amorphous InGaZnO4 (cooled at 270 K/ps), O atom (bonded to 1 In, 1 Ga and 2 Zn; 3.72 Å from the defect) at interstitial H (charge +1; as a hydroxyl; nearest metals Zn at 2.4 Å, Zn at 2.5 Å, Zn at 2.6 Å, Ga at 2.6 Å and In at 2.6 Å)
functional: DFT-r2SCAN
remark: such values missed their lab check; a learned potential made the glass
nuclear quadrupole coupling constant C_Q of ¹⁷O: 2.84 MHz
electric field gradient asymmetry parameter: 0.42